Computed values

AuNb4P2S20 (space group C2/c), (100)-oriented surface, outermost layer 3 S, subsurface S by r²SCAN+rVV10 => outer atoms move out from slab middle (S) 0.02 Å
CdP2 (space group Pna21), Cd vacancy, in the growth that favours it most by r²SCAN with HSE06 band edges (remark: further charges may be stable) => formation energy with Fermi level at valence band top (charge +2) 3.38 eV, formation energy with Fermi level at valence band top (charge 0) 3.01 eV, formation energy with Fermi level at valence band top (charge -1) 3.22 eV, formation energy with Fermi level at valence band top (charge -2) 3.79 eV
Co0.5Rh1.5MnSn (space group Fm-3m), chemically disordered alloy by r2SCAN => mixing energy -5.2 meV/atom, interaction parameter -0.055 eV per shared site, net spin moment 1.27 μB/atom, density 9.99 g/cm³, volume above Vegard's law 0.8 %
ScH2Br (space group R-3m) by r²SCAN+rVV10 => nearest neighbours (Sc–H) 2.02 Å, nearest neighbours (Sc–Br) 2.74 Å
β-BaV2(P2O7)2, (01-1)-oriented surface, outermost layer O (out of VO), subsurface V (out of VO) and O, from the bulk band edges by HSE06 => electron affinity 3.42 eV
GdCoSi2 (space group Cmcm), (010)-oriented surface, outermost layer Si, subsurface Gd by r2SCAN => tensile surface stress averaged over directions -2.3 N/m
Ti2Pt2GaSb (space group I-42d), (101)-oriented surface, outermost layer Pt, subsurface TiSb, Pt and TiGa, from the bulk band edges by HSE06 => electron affinity 3.38 eV
Bi3InO6 (space group R-3), (21-34)-oriented surface, outermost layer O, subsurface O and Bi2O by r2SCAN => surface energy 0.49 J/m²